First-principles data

Calculations on interstitial P in 4H-SiC (P63mc) (4H polytype, charge +1, no free-carrier scattering, 1e20 defects/cm³, averaged over directions) with HSE06 (partly with r²SCAN force constants) + T-matrix and Boltzmann transport (remark: the same calculation in r2SCAN missed its lab check on dopants that give free carriers; the defect's scattering is probably a little low; from a small supercell, whose images affect the defect strongly) yield a phonon heat conductivity at a temperature of 200 K of 259 W m-1 K-1, a phonon heat conductivity at a temperature of 400 K of 122 W m-1 K-1 and a phonon heat conductivity at a temperature of 600 K of 85.6 W m-1 K-1.
With r²SCAN + T-matrix and Boltzmann transport, we obtain for the H_C defect in diamond (C) (neutral, 1 unpaired electron, H relaxed off the site, 1e20 defects/cm³) (remark: this method missed its lab check; leaves out scattering by the defect's spin or reorientation) a phonon heat conductivity at a temperature of 200 K of 1370 W m-1 K-1, a phonon heat conductivity at a temperature of 400 K of 547 W m-1 K-1 and a phonon heat conductivity at a temperature of 600 K of 441 W m-1 K-1.